According to GGA-PBEsol, the (001) surface of orthorhombic CaNiSi$_2$ in Cmcm, #63 (5.8 Å film) has an electron work function of 4.06 eV.
According to r²SCAN, the (110) surface of tetragonal Ti$_4$TaCo$_5$ in P4/mmm, #123 (8.2 Å film) (remark: doubtful) has an electron work function of 4.23 eV.
According to r²SCAN, a (110) film of FeIr$_4$Zn (about 8 Å thick) (remark: not the ground state; doubtful) has an electron work function of 5.15 eV.
At the r2SCAN+SOC level, the (001) surface of SrLaCo in Cmcm (7.9 Å film) shows an electron work function of 2.42 eV.